We ran r2SCAN on r2SCAN+rVV10 geometries on a C atom (bonded to 3 F and C) of intact adsorbed CF3COOH on adsorbate-free Cu(111) (adsorption density 1.14 nm⁻²) and found that its ground-state q_Bader(C) is 1.94 e.

We ran HSE06 on r2SCAN+rVV10 geometries on an M-phase (P21/c) HfO2 (010) film with 4 layers of metal ions and vacuum on both sides (without adsorbed species) (remark: not checked against measurements; it may have no barrier to the lower form; only metastable; the k-mesh can miss a band edge) and found that its mean IE of the two faces is 8.52 eV, its electron affinity averaged over both surfaces is 3.34 eV and its calculated bandgap (counting any surface states) is 5.18 eV.

We ran DFT-r2SCAN on S at the coincidence interface of Mo(110) with N-terminated TiN(111) (one solute atom per 0.98 nm², matched at 14:13 surface cells, rotated by 0.8°, TiN strained by 0.2% and -2.7%) (remark: this method missed its lab check; an idealized interface, with no sites tried inside the TiN; the fracture surfaces are metastable) and found that its free-surface minus interface segregation energy per solute atom (Rice-Wang, negative = embrittling), with the solute on the Mo fracture surface is -4.12 eV and its change in ideal work of separation per area, solute remaining on the Mo surface is -0.67 J/m^2.

When the gas-phase dissociation AlMe2(nBu) → AlMe(nBu) + CH3 is calculated with ωB97M-V//ωB97X-D3(BJ) (remark: not checked against measurements), the D_0 is 3.67 eV.

We ran r2SCAN+rVV10 on Sc,V-codoped polar orthorhombic ZrO2 (Pca2₁) with 9.38% Sc and 9.38% V on the cation sites (unstressed, one Zr26Sc3V3O64 special quasi-random structure, single-domain, long axis labelled 1, positive 3 along the polarization relative to the fluorite parent phase) (remark: not checked against measurements) and found that its stiffness matrix element C44 is 69 GPa, its stiffness matrix element C55 is 44 GPa and its stiffness matrix element C66 is 45 GPa.

We ran ωB97M-V/SMD//B3LYP-D4 on Si–H bond cleavage in Si(OH)2F-H by H2O in aqueous solution (alt. to lowest path found, associative mechanism, pure H₂O, 3 additional explicit H₂O) (remark: this method missed its lab check) and found that its largest free energy barrier at 25 °C measured from the reactants or any preceding minimum is 93.6 kJ/mol.

When the reaction Ru(PhEt)(Et-chd) → C16H21Ru* + H* (by C-H scission; Ru(PhEt)(Et-chd) = (1-ethyl-1,4-cyclohexadiene)(ethylbenzene)ruthenium) on clean molybdenum (110) surface (surface cell area 1.12 nm²) is calculated with RPBE//r2SCAN+rVV10 (remark: r2SCAN+rVV10 missed its lab check on barriers; crowded by its periodic images), the apparent barrier (transition state vs. separated reactants) is -0.70 eV.

When an O atom (neighbours Ga at 1.81 Å (which has 4 O), Zn at 2.03 Å (4 O), In at 2.12 Å (4 O); 3.02 Å from the defect) at an O vacancy holding one H (charge +1; as H on metal; the missing O was bonded to 1 In and 2 Ga; nearest metals In at 2.0 Å, Ga at 2.7 Å, Ga at 2.9 Å, Zn at 3.2 Å and Zn at 3.3 Å) in a-InGaZnO4 at a low density of 4.75 g/cm³ is calculated with HSE06 ΔSCF on r2SCAN geometries (remark: not checked against measurements; a learned potential made the glass; includes a lasting rearrangement of the glass; without the cell's charged background, about 0.2 eV higher per unit of positive charge), the core-electron binding energy shift ΔCEBE of O 1s from the O mean in the defect-free film is -0.31 eV.

When layered hexagonal (held flat) GaN with Mg on 16.7% of the cation sites and Zr on 16.7% of the cation sites (stress-free, one quasi-random Ga32Mg8Zr8N48 cell) is calculated with DFT-r2SCAN (remark: not checked against measurements), the energy difference from the wurtzite phase, E − E_wurtzite is 239.1 meV per formula unit.

When the aqueous conversion of [Ti(C6H5O7)(OH)(H2O)2] (distorted octahedral, singlet, ligand bound by 1 alcohol O and 2 carboxyl O, protonated at carboxyl O) to [Ti(C6H6O7)(OH)2(H2O)] (octahedral, singlet, ligand bound by 1 alcohol O and 2 carboxyl O, protonated at carboxyl O ×2) (balanced by liquid water; ligand, in any protonation state: citrate) is calculated with ωB97M-V/SMD//B3LYP-D4 with no outer waters (remark: not checked against measurements), the ΔG°(25 °C) is 9.0 kJ/mol.

When H atom transfer from adsorbed Si3H8 to the Si-terminated TaSi2(10-12) surface, leaving SiH3SiHSiH3* is calculated with harmonic transition-state theory on optB88-vdW//rev-vdW-DF2 (remark: the same calculation in rev-vdW-DF2 missed its lab check on barriers; an adsorbate has partly split; the barrier may be too low, as DFT didn't follow the whole path; it probably has a faster way to split), the log10 kb (s⁻¹ per site, unit coverages) at 300 °C is 5.1.

When H on O's site in a stack of amorphous Al2O3 between TiN(001) electrodes (1.9 Å from the electrode's outer plane at interface 1, at a site bonded to 3 Al + 1 Ti, 8.6×10¹³ per cm²) is calculated with DFT-HSE06 (remark: one site in one model; includes another atom's leaving its site), the Bader electrons gained by the electrode from the defect is 0.78 and the net Bader charge of the H atom is -0.80 e.

We ran DFT-r2SCAN on Si on Nb's site in NbSi2 (space group P6222) and found that its relaxation volume in a 162-site supercell is 0.7 Å3 and its Q_Bader(Si), antisite is -0.14 e.

When missing oxygen atom in amorphous In-Ga oxide with an In-to-Ga atomic ratio of 1:2 (180-atom supercell, sample 5) is calculated with DD-PBE0 (remark: a learned potential made the glass; not checked against measurements; the highest saddle's energy is only estimated), the long-range diffusion barrier relative to the most stable site, q = +2 is 1.27 eV.

We ran optB88-vdW//rev-vdW-DF2 on OH adlayer/ε-TaN(10-11) (N-terminated) (supercell area of 1.12 nm²) (remark: not checked against measurements; the surface itself rearranges; at best metastable in rev-vdW-DF2; a forced packing, past saturation) and found that its mean reaction energy per adsorbate for forming the adlayer from H2O(g) and H2(g), at 14.3 nm⁻² is -0.97 eV.

When gaseous WCl2⁺ (cation of: tungsten dichloride) is calculated with ωB97M-V//ωB97X-D3(BJ), the multiplicity of the electronic ground state is 4.